Q: What does HSE06 on r²SCAN geometries give for an O atom (bonded to 1 In, 1 Ga and 1 Zn at 1.85 to 2.08 Å) in amorphous InGaZnO4 of low density (5.24 g/cm³) (defect-free, quenched sample 6) (remark: such values missed their lab check; a learned potential made the glass)?
A: The ¹⁷O quadrupole coupling constant (C_Q) is 5.26 MHz.

Q: What does HSE06 on r²SCAN geometries give for an O atom (bonded to 2 Ga and 2 Zn; 2.81 Å from the defect) at interstitial H (charge -1; as H on metal; nearest metals Ga at 1.5 Å, Ga at 2.3 Å, Zn at 2.5 Å, Zn at 3.0 Å and Ga at 3.1 Å) in a-In–Ga–Zn–O with cation ratio In:Ga:Zn = 1:1:4 (remark: such values missed their lab check; a learned potential made the glass; usually not the lowest form at this charge)?
A: The ¹⁷O quadrupole coupling constant (C_Q) is 3.05 MHz.

Task: estimate the r2SCAN result for an O atom (bonded to 2 In, 1 Ga and 1 Zn; 2.63 Å from the defect) at an O vacancy (charge +2; the missing O was bonded to 1 In, 1 Ga and 2 Zn; nearest metals Zn at 1.7 Å, In at 2.3 Å, Ga at 2.5 Å, Zn at 3.1 Å and Zn at 3.3 Å) in a-In–Ga–Zn–O with cation ratio In:Ga:Zn = 1:1:2 (remark: such values missed their lab check; a learned potential made the glass; includes a lasting rearrangement of the glass).
Answer: ¹⁷O quadrupole coupling constant (C_Q) 4.26 MHz and asymmetry ηQ of the quadrupole coupling tensor 0.35

Task: estimate the LAK on r²SCAN geometries result for an O atom (of a hydroxyl; neighbours Zn at 2.08 Å (which has 4 O), Zn at 2.08 Å (4 O), Zn at 2.23 Å (4 O); H at 0.971 Å; 0.97 Å from the defect) at interstitial H (charge +1; as a hydroxyl; nearest metals Zn at 2.5 Å, Zn at 2.6 Å, Zn at 2.6 Å, Zn at 2.7 Å and Zn at 2.7 Å) in amorphous In-Zn oxide (In:Zn = 1:1) (remark: such values missed their lab check; a learned potential made the glass; the structure isn't a minimum in HSE06; includes a lasting rearrangement of the glass).
Answer: ¹⁷O quadrupole coupling constant (C_Q) -5.90 MHz and asymmetry ηQ of the quadrupole coupling tensor 0.35

Q: What does LAK on r²SCAN geometries give for an O atom (bonded to 1 In and 3 Ga at 1.89 to 2.18 Å) in amorphous ternary oxide containing indium and gallium in a mole ratio of 1 to 1 (defect-free, quenched sample 3) (remark: such values missed their lab check; a learned potential made the glass; the sign means little, as η is near 1)?
A: The ¹⁷O quadrupole coupling constant (C_Q) is -2.67 MHz.

Q: What does HSE06 on r²SCAN geometries give for an O atom (bonded to 3 In; 1.95 Å from the defect) at interstitial H (charge +1; as a hydroxyl; nearest metals In at 2.5 Å, In at 2.7 Å, Zn at 2.7 Å, In at 2.9 Å and In at 3.1 Å) in a-In–Ga–Zn–O with cation ratio In:Ga:Zn = 10:1:1 (remark: such values missed their lab check; a learned potential made the glass)?
A: The ¹⁷O quadrupole coupling constant (C_Q) is 3.31 MHz.

Task: estimate the r²SCAN with semicore states result for an O atom (bonded to 1 In and 2 Ga at 1.85 to 2.28 Å) in a-In–Ga–Zn–O with cation ratio In:Ga:Zn = 2:1:2 (defect-free, quenched sample 3) (remark: such values missed their lab check; a learned potential made the glass; the sign means little, as η is near 1).
Answer: ¹⁷O quadrupole coupling constant (C_Q) -3.71 MHz

Task: estimate the HSE06 on r²SCAN geometries result for an O atom (bonded to 2 In, 1 Ga and 1 Zn; 2.82 Å from the defect) at interstitial H (charge +1; as a hydroxyl; nearest metals Ga at 2.4 Å, In at 2.6 Å, In at 2.9 Å, Zn at 3.0 Å and Ga at 3.1 Å) in a-In–Ga–Zn–O with cation ratio In:Ga:Zn = 2:3:1 (remark: such values missed their lab check; a learned potential made the glass; includes a lasting rearrangement of the glass).
Answer: ¹⁷O quadrupole coupling constant (C_Q) 1.86 MHz

Task: estimate the r2SCAN result for an O atom (bonded to 3 Ga; 2.75 Å from the defect) at an O vacancy (charge 0; the missing O was bonded to 3 Ga; nearest metals Ga at 1.5 Å, Ga at 1.7 Å, Ga at 2.2 Å, Ga at 3.3 Å and Ga at 3.5 Å) in amorphous Ga2O3 (remark: such values missed their lab check; a learned potential made the glass).
Answer: ¹⁷O quadrupole coupling constant (C_Q) 6.52 MHz and asymmetry ηQ of the quadrupole coupling tensor 0.60

Q: What does r2SCAN give for an O atom (bonded to 1 In and 3 Zn; 3.92 Å from the defect) at an O vacancy holding two H (charge +2; as one H on metal and a hydroxyl; the missing O was bonded to 1 Ga and 3 Zn; nearest metals Ga at 1.8 Å, Zn at 2.1 Å, Zn at 2.3 Å, Zn at 2.8 Å and Zn at 3.3 Å) in a-In–Ga–Zn–O with cation ratio In:Ga:Zn = 1:3:6 (remark: such values missed their lab check; a learned potential made the glass; the structure isn't a minimum in HSE06)?
A: The ¹⁷O quadrupole coupling constant (C_Q) is 2.64 MHz and the asymmetry ηQ of the quadrupole coupling tensor is 0.64.

Q: What does HSE06 on r²SCAN geometries give for an O atom (bonded to 1 In and 3 Ga at 1.87 to 2.60 Å) in a-In–Ga–Zn–O with cation ratio In:Ga:Zn = 1:2:1 (defect-free, quenched sample 2) (remark: such values missed their lab check; a learned potential made the glass)?
A: The ¹⁷O quadrupole coupling constant (C_Q) is 5.21 MHz.

Q: What does r2SCAN give for an O atom (bonded to 2 In and 1 Zn; to 3 In and 1 Ga without the defect; 1.69 Å from the defect) at an O vacancy holding two H (charge +2; as one H on metal and a hydroxyl; the missing O was bonded to 1 In, 1 Ga and 1 Zn; nearest metals Ga at 1.8 Å, Zn at 2.1 Å, In at 2.1 Å, Ga at 3.0 Å and Zn at 3.6 Å) in a-In–Ga–Zn–O with cation ratio In:Ga:Zn = 2:1:1 (remark: such values missed their lab check; a learned potential made the glass; includes a lasting rearrangement of the glass)?
A: The ¹⁷O quadrupole coupling constant (C_Q) is 1.97 MHz and the asymmetry ηQ of the quadrupole coupling tensor is 0.27.